Computed values

When the reaction O-H* + MoO2Cl2 → O-MoO2Cl* + HCl at a full inhibitor layer of bis(dimethylamino)dimethylsilane (bound by SiMe2(NMe2)2 + H* → SiC4H12N* + C2H7N; 2.1 per nm²), less one molecule per cell, on amorphous SiO₂ surface bearing 4.1 OH groups per nm² (at a gas pressure of 10 Pa, in a 1.45 nm² simulation cell) is calculated with transition-state theory on rev-vdW-DF2//r2SCAN+rVV10 (remark: not checked against measurements; a higher saddle may lie on the way; an unconfirmed saddle; one patch of a glass that a learned potential made; the reference layer relaxed to a lower form; the slab has a lower form; with estimated vibrations), the log10 of the net rate per site in s⁻¹, ignoring competing reactions (250 °C) is -3.2, the log10 of the net rate per site in s⁻¹, ignoring competing reactions (400 °C) is -2.7 and the log10 of the net rate per site in s⁻¹, ignoring competing reactions (550 °C) is -2.3.
We ran transition-state theory on optB88-vdW//r2SCAN+rVV10 on the reaction RuO4 → RuO4* (in which the surface's Si-N bond parts) at a full inhibitor layer of butanoic acid (bound by nPrCOOH + NH2* → C4H7O2* + NH3; 4.3 per nm²) on a-Si₃N₄ slab terminated by NH₂ (4.3 nm⁻²) and NH (4.3 nm⁻²) (at a gas pressure of 10 Pa, in a 1.16 nm² simulation cell) (remark: not checked against measurements; from a constrained structure, not a true saddle; its edge-sharing tetrahedra may be unusually reactive; its electronic state is in doubt; one patch of a glass that a learned potential made; the final products' energy is unknown; the slab has a lower form; with estimated vibrations) and found that its log10 of the net rate per site in s⁻¹, ignoring competing reactions (150 °C) is -55.8, its log10 of the net rate per site in s⁻¹, ignoring competing reactions (250 °C) is -45.0 and its log10 of the net rate per site in s⁻¹, ignoring competing reactions (350 °C) is -37.6.